Calculations on Sc on Si's site next to interstitial F in 4H-SiC [P63mc] (4H polytype, charge -1, spin 1/2, on the quasi-cubic site of Si, about C1 symmetry, nucleus: Si with 1 F at 1.88 Å and 4 C at 1.89 to 1.97 Å, 1.92 Å from the atom with the most spin) with PBEsol on HSE06 geometries (remark: this charge is never the stable one) yield a net spin on the atom (in its Voronoi cell) of 0.005 electrons.
Calculations on Sr on Hf's site next to a vacancy of O in HfO2 [Pca21] (charge +1, spin 1/2, on the O site with 3 Hf at a mean 2.10 Å, about C1 symmetry, nucleus: Hf with 7 O at 2.09 to 2.24 Å, 3.79 Å from the atom with the most spin) with HSE06 (remark: this charge is never the stable one; the electron may be partly the host's own) yield a net spin on the atom (in its Voronoi cell) of 0.000 electrons.
Calculations on interstitial vanadium next to gold at a substitutional site in Si (charge -1, spin 3/2, about C3v symmetry, nucleus: Si with 4 Si at 2.36 to 2.43 Å and 1 V at 2.72 Å, 2.72 Å from the atom with the most spin, mean of 3 alike) with DD-PBE0 on HSE06 geometries (remark: sensitive to the k-mesh) yield a net spin on the atom (in its Voronoi cell) of 0.085 electrons.